First-principles data

According to r²SCAN+rVV10 and r²SCAN, Bi2O2(TeO3) [Aem2] (remark: signs depend on the cell's orientation) has a piezoelectric charge coefficient d15 of 25.5 pC/N, a piezoelectric charge coefficient d24 of -0.8 pC/N, a piezoelectric charge coefficient d31 of -0.7 pC/N, a piezoelectric charge coefficient d32 of -3.8 pC/N and a piezoelectric charge coefficient d33 of 5.2 pC/N.
At the r2SCAN meta-GGA level, ZnBeSe2 [Pmc21] (remark: signs depend on the cell's orientation) shows a piezoelectric charge coefficient d15 of 0.6 pC/N, a piezoelectric charge coefficient d24 of 0.2 pC/N, a piezoelectric charge coefficient d31 of 0.1 pC/N, a piezoelectric charge coefficient d32 of 0.2 pC/N and a piezoelectric charge coefficient d33 of -0.9 pC/N.
According to r²SCAN+rVV10 and r²SCAN, monoclinic InGaTe3 [Cc, No. 9] (remark: signs depend on the cell's orientation) has a piezoelectric charge coefficient d31 of -1.9 pC/N, a piezoelectric charge coefficient d32 of -1.1 pC/N, a piezoelectric charge coefficient d33 of 0.9 pC/N and a piezoelectric charge coefficient d35 of 1.7 pC/N.
According to r²SCAN and HSE06, BaIrTeO6 [P312] (remark: signs depend on the cell's orientation) has a piezoelectric charge coefficient d14 of -3.4 pC/N and a piezoelectric charge coefficient d22 of -2.2 pC/N.
At the r²SCAN+rVV10 and r²SCAN level, tetragonal zinc indium telluride [I-4, No. 82] (remark: signs depend on the cell's orientation) shows a piezoelectric charge coefficient d14 of -5.4 pC/N, a piezoelectric charge coefficient d15 of 2.1 pC/N, a piezoelectric charge coefficient d31 of 1.7 pC/N and a piezoelectric charge coefficient d36 of -5.7 pC/N.
According to r2SCAN meta-GGA, orthorhombic La3AlO6 [Cmc2_1, No. 36] (remark: signs depend on the cell's orientation) has a piezoelectric charge coefficient d15 of 4.1 pC/N, a piezoelectric charge coefficient d24 of 0.7 pC/N, a piezoelectric charge coefficient d31 of -0.9 pC/N, a piezoelectric charge coefficient d32 of -2.9 pC/N and a piezoelectric charge coefficient d33 of 1.0 pC/N.
According to r2SCAN meta-GGA, beta-boron oxide [Cmc2_1, No. 36] (remark: signs depend on the cell's orientation) has a piezoelectric charge coefficient d15 of -0.9 pC/N, a piezoelectric charge coefficient d24 of 4.3 pC/N, a piezoelectric charge coefficient d31 of 0.1 pC/N, a piezoelectric charge coefficient d32 of 1.9 pC/N and a piezoelectric charge coefficient d33 of -1.6 pC/N.
According to r2SCAN meta-GGA, orthorhombic ordered Hg0.5Zn0.5S [Pmn2_1, No. 31] (remark: signs depend on the cell's orientation) has a piezoelectric charge coefficient d15 of 15.8 pC/N, a piezoelectric charge coefficient d24 of 13.3 pC/N, a piezoelectric charge coefficient d31 of 4.7 pC/N, a piezoelectric charge coefficient d32 of 2.6 pC/N and a piezoelectric charge coefficient d33 of -7.0 pC/N.
According to PBEsol+U, NiRhTeO6 [P42nm] (remark: signs depend on the cell's orientation) has a piezoelectric charge coefficient d15 of 5.3 pC/N, a piezoelectric charge coefficient d31 of 0.4 pC/N and a piezoelectric charge coefficient d33 of -0.9 pC/N.
According to r²SCAN+rVV10 and r²SCAN, In3AsP2 [Cc] (remark: signs depend on the cell's orientation) has a piezoelectric charge coefficient d11 of 0.0 pC/N, a piezoelectric charge coefficient d12 of 0.0 pC/N, a piezoelectric charge coefficient d13 of 0.0 pC/N, a piezoelectric charge coefficient d15 of 0.0 pC/N, a piezoelectric charge coefficient d24 of 0.2 pC/N and a piezoelectric charge coefficient d26 of 0.0 pC/N.
According to r²SCAN+U and HSE06, hexagonal Ca2V3O8 [P6_3, No. 173] (remark: signs depend on the cell's orientation) has a piezoelectric charge coefficient d14 of -76.0 pC/N, a piezoelectric charge coefficient d15 of 23.6 pC/N, a piezoelectric charge coefficient d31 of 1.0 pC/N and a piezoelectric charge coefficient d33 of 0.6 pC/N.
According to r2SCAN meta-GGA, hexagonal LuGaO3 [P6_3cm, No. 185] (remark: signs depend on the cell's orientation) has a piezoelectric charge coefficient d15 of 0.7 pC/N, a piezoelectric charge coefficient d31 of 0.2 pC/N and a piezoelectric charge coefficient d33 of -0.5 pC/N.
According to r2SCAN meta-GGA, monoclinic Ga2Se2S [Cc, No. 9] (remark: signs depend on the cell's orientation) has a piezoelectric charge coefficient d11 of 2.7 pC/N, a piezoelectric charge coefficient d12 of 0.2 pC/N, a piezoelectric charge coefficient d13 of -0.7 pC/N, a piezoelectric charge coefficient d15 of 3.1 pC/N, a piezoelectric charge coefficient d24 of 3.3 pC/N and a piezoelectric charge coefficient d26 of 0.1 pC/N.
At the r²SCAN+rVV10 and r²SCAN level, Al4SbAs3 [P-43m] (remark: signs depend on the cell's orientation) shows a piezoelectric charge coefficient d14 of 1.3 pC/N.
At the r²SCAN and HSE06 level, triclinic Gd3Y13O24 [P1, No. 1] (remark: signs depend on the cell's orientation) shows a piezoelectric charge coefficient d21 of 0.0 pC/N, a piezoelectric charge coefficient d22 of 0.1 pC/N, a piezoelectric charge coefficient d23 of 0.0 pC/N, a piezoelectric charge coefficient d24 of -0.1 pC/N, a piezoelectric charge coefficient d25 of 0.0 pC/N and a piezoelectric charge coefficient d26 of 0.0 pC/N.
At the r2SCAN meta-GGA level, Li2ZnGe [F-43m] (remark: signs depend on the cell's orientation) shows a piezoelectric charge coefficient d14 of -13.2 pC/N.
At the r2SCAN meta-GGA level, hexagonal Sm3WO6(BO3) [P6_3, No. 173] (remark: signs depend on the cell's orientation) shows a piezoelectric charge coefficient d14 of -3.2 pC/N, a piezoelectric charge coefficient d15 of 9.1 pC/N, a piezoelectric charge coefficient d31 of 0.7 pC/N and a piezoelectric charge coefficient d33 of 1.7 pC/N.
At the r2SCAN meta-GGA level, trigonal Ca3Al3NbSi2O14 [P321, No. 150] (remark: signs depend on the cell's orientation) shows a piezoelectric charge coefficient d11 of -3.5 pC/N and a piezoelectric charge coefficient d14 of 7.5 pC/N.
At the r²SCAN and PBEsol+U level, CuAl2Cr3Se8 [R3m] (remark: signs depend on the cell's orientation) shows a piezoelectric charge coefficient d15 of 1.7 pC/N, a piezoelectric charge coefficient d22 of 0.6 pC/N, a piezoelectric charge coefficient d31 of 0.7 pC/N and a piezoelectric charge coefficient d33 of -1.1 pC/N.
At the r²SCAN+U and HSE06 level, monoclinic CaLaFeSnO6 [Pc, No. 7] (remark: signs depend on the cell's orientation) shows a piezoelectric charge coefficient d11 of 1.2 pC/N, a piezoelectric charge coefficient d12 of -1.5 pC/N, a piezoelectric charge coefficient d13 of -0.2 pC/N, a piezoelectric charge coefficient d15 of -1.1 pC/N, a piezoelectric charge coefficient d24 of 0.8 pC/N and a piezoelectric charge coefficient d26 of -0.8 pC/N.
At the r2SCAN meta-GGA level, monoclinic BaHfGe2O7 [C2, No. 5] (remark: signs depend on the cell's orientation) shows a piezoelectric charge coefficient d14 of -3.0 pC/N, a piezoelectric charge coefficient d16 of 12.8 pC/N, a piezoelectric charge coefficient d21 of 0.3 pC/N, a piezoelectric charge coefficient d22 of -3.8 pC/N, a piezoelectric charge coefficient d23 of -0.1 pC/N and a piezoelectric charge coefficient d25 of 2.3 pC/N.
At the r²SCAN+U and HSE06 level, BaCoRhO6 [P1] (remark: signs depend on the cell's orientation) shows a piezoelectric charge coefficient d11 of 2.4 pC/N, a piezoelectric charge coefficient d12 of -1.7 pC/N, a piezoelectric charge coefficient d13 of -1.8 pC/N, a piezoelectric charge coefficient d14 of -6.0 pC/N, a piezoelectric charge coefficient d15 of -2.6 pC/N and a piezoelectric charge coefficient d16 of 0.9 pC/N.
According to r²SCAN+rVV10 and r²SCAN, monoclinic KPrGeSe4 [P2_1, No. 4] (remark: signs depend on the cell's orientation) has a piezoelectric charge coefficient d34 of 3.4 pC/N and a piezoelectric charge coefficient d36 of -2.2 pC/N.
According to r²SCAN+rVV10 and r²SCAN, monoclinic AuIn5Te8 [C2, No. 5] (remark: signs depend on the cell's orientation) has a piezoelectric charge coefficient d34 of 7.6 pC/N and a piezoelectric charge coefficient d36 of -1.0 pC/N.
According to r²SCAN+rVV10 and r²SCAN, InTe [P-6m2] (remark: signs depend on the cell's orientation) has a piezoelectric charge coefficient d22 of 0.2 pC/N.
According to r²SCAN+rVV10 and r²SCAN, monoclinic Ba2GeS5 [Cm, No. 8] (remark: signs depend on the cell's orientation) has a piezoelectric charge coefficient d11 of 5.2 pC/N, a piezoelectric charge coefficient d12 of 1.9 pC/N, a piezoelectric charge coefficient d13 of -1.4 pC/N, a piezoelectric charge coefficient d15 of 4.7 pC/N, a piezoelectric charge coefficient d24 of 27.0 pC/N and a piezoelectric charge coefficient d26 of -33.9 pC/N.
At the r²SCAN and PBEsol+U level, tetragonal Mg2RuO4 [P4_122, No. 91] (remark: signs depend on the cell's orientation) shows a piezoelectric charge coefficient d14 of 0.3 pC/N.
At the r2SCAN meta-GGA level, triclinic Cu2ZnSnSeS3 [P1, No. 1] (remark: signs depend on the cell's orientation) shows a piezoelectric charge coefficient d11 of 0.1 pC/N, a piezoelectric charge coefficient d12 of -0.2 pC/N, a piezoelectric charge coefficient d13 of 0.1 pC/N, a piezoelectric charge coefficient d14 of 2.6 pC/N, a piezoelectric charge coefficient d15 of -0.9 pC/N and a piezoelectric charge coefficient d16 of -0.9 pC/N.
According to r2SCAN meta-GGA, monoclinic Ag2HgGeS4 [Pc, No. 7] (remark: signs depend on the cell's orientation) has a piezoelectric charge coefficient d11 of -12.1 pC/N, a piezoelectric charge coefficient d12 of 8.1 pC/N, a piezoelectric charge coefficient d13 of 6.3 pC/N, a piezoelectric charge coefficient d15 of 4.8 pC/N, a piezoelectric charge coefficient d24 of -5.1 pC/N and a piezoelectric charge coefficient d26 of 20.1 pC/N.
According to r2SCAN meta-GGA, Sr2ScGaS5 [Cmc21] (remark: signs depend on the cell's orientation) has a piezoelectric charge coefficient d15 of 3.8 pC/N, a piezoelectric charge coefficient d24 of -2.0 pC/N, a piezoelectric charge coefficient d31 of 0.4 pC/N, a piezoelectric charge coefficient d32 of 4.4 pC/N and a piezoelectric charge coefficient d33 of -2.0 pC/N.
According to r²SCAN+rVV10 and r²SCAN, monoclinic TeSe5 [C2, No. 5] (remark: signs depend on the cell's orientation) has a piezoelectric charge coefficient d14 of 41.7 pC/N, a piezoelectric charge coefficient d16 of 105 pC/N, a piezoelectric charge coefficient d21 of 67.3 pC/N, a piezoelectric charge coefficient d22 of -80.1 pC/N, a piezoelectric charge coefficient d23 of 0.7 pC/N and a piezoelectric charge coefficient d25 of -43.5 pC/N.
According to r²SCAN+rVV10 and r²SCAN, monoclinic GeSbP [Pm, No. 6] (remark: signs depend on the cell's orientation) has a piezoelectric charge coefficient d11 of -5.7 pC/N, a piezoelectric charge coefficient d12 of -0.9 pC/N, a piezoelectric charge coefficient d13 of 1.1 pC/N, a piezoelectric charge coefficient d15 of 0.5 pC/N, a piezoelectric charge coefficient d24 of 2.3 pC/N and a piezoelectric charge coefficient d26 of -2.6 pC/N.